Computed values

Within r2SCAN+rVV10, a (11-20)-oriented Ag6Cu surface (R-3) (3.7 Å thick) is found to have a work function of 4.40 eV.

Within r²SCAN, Pd3As2 (Ibam) is found to have a volume of 16.7 Å³ per atom.

Within r2SCAN+SOC, MoCr4Pt (F-43m) is found to have a density of states within about 0.4 eV of the Fermi level of 0.912 states/eV per atom.

Within vdW-DF-C09, Sr2In4O7N (P1) (distant dopant pair) is found to have a computed gap between filled and empty levels of 0.208 eV.

Within MS0, BaCaGa6SiGe (Amm2) is found to have a density of states within about 0.4 eV of the Fermi level of 0.249 states/eV per atom.

A substitutional rubidium impurity at the barium site (10-fold site) in Ba2RhPdGa (P4/nmm) (Rb doping level: 12.5%) was studied in HSE, where its density of states within about 0.4 eV of the Fermi level equals 0.379 states/eV per atom.

Within r2SCAN+rVV10, a (101)-oriented Ta4CoAl surface (P4/mcc) (7.8 Å thick) is found to have a density of states within about 0.2 eV of the Fermi level of 0.926 states/eV per atom.

Within SCAN0, a neutral As vacancy (next to 3 Al and 1 Ga) in GaAl3PAs3 (P3m1) (32-atom cell) is found to have a computed gap between filled and empty levels of 0.000 eV.

Within DFT-LDA, the (11-20) surface of Sc2SbS (R3m) (3.7 Å film) is found to have a work function of 4.28 eV.

Within GGA-PBEsol, Hf substituting for Al in RuAl2 (Fddd) (1 in 16) is found to have a substitution energy of 1.53 eV.

Within r2SCAN+rVV10, a substitutional germanium impurity at the silver site (site 2 of 2) in Ag3PSe4 (Pmn2_1) (on 1 of 12 sublattice sites) is found to have a substitution energy of 1.10 eV.

Within optPBE-vdW, Mg2Pd8Zn (P4/mmm) is found to have a bulk modulus of 121 GPa.

Within HISS, a neutral radium vacancy in a sheet of RaGa2Br6 (36-atom simulation cell) is found to have a computed widest gap near the Fermi level of 3.749 eV, a computed gap between filled and empty levels of 0.048 eV, a net spin moment of the cell of 2 μB and a largest spin moment on one atom of 0.074 μB.

Neutral carbon at an interstitial site in YNi4Zn8 (C2/m) (26-atom supercell, elemental reference states) was studied in MACE-MPA-0 (machine-learned potential), where its formation energy equals 2.06 eV.

Within GGA-PBEsol, the (10-10) surface of Pb2SnS2Te (P-3m1) (14.8 Å film) is found to have a computed band gap of 0.67 eV.

Within r2SCAN+rVV10, a neutral tin self-interstitial in Na2SnBr4 (Cmmm) (28-atom supercell, elemental reference states) is found to have a formation energy of 2.16 eV.

Within HSE, Bi substituting for Sn in chalcopyrite ZnSnAs2 (I-42d) (1 in 8) is found to have a computed gap between filled and empty levels of 0.000 eV.

A substitutional rubidium impurity at the barium site in Ba3W2O9 (R-3c) (on 1 of 6 sublattice sites) was studied in TASK, where its net spin moment of the cell equals 0.995 μB and its largest spin moment on one atom equals 0.661 μB.

Within r²SCAN, a (100)-oriented BaAuAl2Ge surface (I4mm) (8.9 Å thick) is found to have a surface energy of 0.89 J/m².

a (100)-oriented ScAlGe surface (Cmcm) (9.8 Å thick) was studied in DFT-LDA (remark: doubtful: it includes the strain energy of another functional's geometry), where its surface energy equals 1.49 J/m².

A slab cut parallel to the (110) plane of Nb5Pd4As4 (t ≈ 7 Å, outermost Pd atoms replaced with Ni) was studied in r²SCAN, where its density of states within about 0.2 eV of the Fermi level equals 0.436 states/eV per atom.

A substitutional gallium impurity at the aluminum site (site 2 of 2) in Sc3InAl2N6 (Pm) (on 1 of 8 sublattice sites) was studied in GW (G₀W₀@r2SCAN), where its computed widest gap near the Fermi level equals 2.516 eV and its computed gap between filled and empty levels equals 2.516 eV.

Within HISS, Pd2Si5GeP4 (P1) is found to have a computed band gap of 0.59 eV.

A substitutional bismuth impurity at the selenium site (next to 1 Au and 3 Ni) in AuNi5Se8 (I-4m2) (on 1 of 16 sublattice sites) was studied in rev-vdW-DF2, where its density of states within about 0.4 eV of the Fermi level equals 0.615 states/eV per atom.